DFT results

diamond cubic Si (Fd-3m), Ta on Si's site, charge -1, spin 1, about Td symmetry, nucleus: Si with 4 Si at 2.34 to 2.36 Å, 3.89 Å from the atom with the most spin, mean of 12 alike / r2SCAN on HSE06 geometries (remark: the isotropic part lacks core polarization) / isotropic ²⁹Si hyperfine coupling a: -28.3 MHz / axial ²⁹Si hyperfine coupling b (A∥ = a + 2b): -0.74 MHz